{"formula": "ScHf2Ni3", "sg": "P4/mmm", "xc": "r²SCAN", "electronic DOS at the Fermi energy [per eV per atom]": 0.66}
{"formula": "Ag3 Ca1 Sn4 Sr2", "sg": "P-4m2", "xc": "r²SCAN", "electronic DOS at the Fermi energy [per eV per atom]": 0.49}
{"formula": "CoNi6Zn", "sg": "P4/mmm", "xc": "r²SCAN", "electronic DOS at the Fermi energy [per eV per atom]": 0.69}
{"formula": "Cu2 Pd1 Sn1", "sg": "Pmmn", "xc": "r²SCAN", "electronic DOS at the Fermi energy [per eV per atom]": 0.35}
{"formula": "Ir1 Pd1 Se4", "sg": "P2/m", "xc": "r2SCAN+rVV10", "electronic DOS at the Fermi energy [per eV per atom]": 0.28}
{"formula": "Cu4 Mg1 Zn2", "sg": "I4/mmm", "xc": "r²SCAN", "electronic DOS at the Fermi energy [per eV per atom]": 0.31}
{"formula": "Ag1 Mg4 Sn1", "sg": "C2/c", "xc": "r²SCAN", "electronic DOS at the Fermi energy [per eV per atom]": 0.34}
{"formula": "Sn2 Zr3", "sg": "P4/mbm", "xc": "r²SCAN", "electronic DOS at the Fermi energy [per eV per atom]": 0.79}
{"formula": "Ag2 La8 N1 Ru1", "sg": "P-1", "xc": "r²SCAN", "electronic DOS at the Fermi energy [per eV per atom]": 0.94}
{"formula": "Al1 Fe4 Zn1", "sg": "Cmcm", "xc": "r²SCAN", "electronic DOS at the Fermi energy [per eV per atom]": 0.43}
{"formula": "Sr3Rh2Ga9", "sg": "Immm", "xc": "r²SCAN", "electronic DOS at the Fermi energy [per eV per atom]": 0.33}
{"formula": "Ba3 Si4 Zn4", "sg": "Immm", "xc": "r²SCAN", "electronic DOS at the Fermi energy [per eV per atom]": 0.23}
{"formula": "Nb12IrSn3", "sg": "Pmmm", "xc": "r²SCAN", "electronic DOS at the Fermi energy [per eV per atom]": 0.84}
{"formula": "Mg2 Ni1", "sg": "Fddd", "xc": "r²SCAN", "electronic DOS at the Fermi energy [per eV per atom]": 0.42}
{"formula": "Ga1 Zn2 Zr1", "sg": "P4/mmm", "xc": "r²SCAN", "electronic DOS at the Fermi energy [per eV per atom]": 0.29}
{"formula": "Pd6AuH3", "sg": "P1", "xc": "r²SCAN", "electronic DOS at the Fermi energy [per eV per atom]": 0.28}